{"compound": "TiTa2NbCo8", "space_group": "Pmm2", "system": "neutral V_Ta center (next to 12 Co, 2 Nb and 2 Ta), 24-atom cell", "method": "r²SCAN", "mean outward shift of the defect site's first shell of neighbours [Å]": -0.054, "largest shift of a host atom [Å]": 0.242}
{"compound": "Li8TeSe3O16", "space_group": "P2", "system": "neutral Li vacancy (site 5 of 5), 28-atom cell", "method": "HSE", "remark": "doubtful: the cell, or its vacuum, may be too small for this result", "mean outward shift of the defect site's first shell of neighbours [Å]": 0.086, "largest shift of a host atom [Å]": 0.197}
{"compound": "Fe4PtPd3", "space_group": "Pmma", "system": "neutral Pt_Pd center (site 3 of 3), 32-atom cell", "method": "r²SCAN", "mean outward shift of the defect site's first shell of neighbours [Å]": -0.003, "largest shift of a host atom [Å]": 0.038}
{"compound": "La2Cd2PSbO2", "space_group": "P4mm", "system": "neutral V_La center (site 1 of 2), 32-atom cell", "method": "r²SCAN", "mean outward shift of the defect site's first shell of neighbours [Å]": 0.282, "largest shift of a host atom [Å]": 0.285}
{"compound": "BeCdHgTe3", "space_group": "Cm", "system": "neutral Hg vacancy, 36-atom cell", "method": "r²SCAN", "mean outward shift of the defect site's first shell of neighbours [Å]": -0.232, "largest shift of a host atom [Å]": 0.285}
{"compound": "TiNb2Ge6", "space_group": "C222", "system": "neutral V_Ge center (next to 5 Ge, 4 Nb and 1 Ti), 36-atom cell", "method": "r²SCAN", "mean outward shift of the defect site's first shell of neighbours [Å]": -0.040, "largest shift of a host atom [Å]": 0.240}
{"compound": "Ta3MoSi2", "space_group": "Fmm2", "system": "neutral Si_Mo center, 36-atom cell", "method": "r²SCAN", "mean outward shift of the defect site's first shell of neighbours [Å]": -0.006, "largest shift of a host atom [Å]": 0.088}
{"compound": "GaAlN2", "space_group": "Cm", "system": "neutral N vacancy (site 2 of 6), 36-atom cell", "method": "r²SCAN", "mean outward shift of the defect site's first shell of neighbours [Å]": -0.046, "largest shift of a host atom [Å]": 0.119}
{"compound": "LaZnGa3", "space_group": "I4mm", "system": "neutral Ga_Zn center, 25-atom cell", "method": "r²SCAN", "mean outward shift of the defect site's first shell of neighbours [Å]": 0.042, "largest shift of a host atom [Å]": 0.047}
{"compound": "TiVO3", "space_group": "R32", "system": "neutral V vacancy, 40-atom cell", "method": "r²SCAN", "mean outward shift of the defect site's first shell of neighbours [Å]": 0.110, "largest shift of a host atom [Å]": 0.199}
{"compound": "YC2", "space_group": "C2/m", "system": "neutral V_C center (next to 1 C), 24-atom cell", "method": "r²SCAN", "mean outward shift of the defect site's first shell of neighbours [Å]": -0.287, "largest shift of a host atom [Å]": 0.319}
{"compound": "Y2ScGa6", "space_group": "P-31m", "system": "neutral Ga-on-Sc antisite, 54-atom cell", "method": "GGA-PBEsol", "mean outward shift of the defect site's first shell of neighbours [Å]": -0.055, "largest shift of a host atom [Å]": 0.303}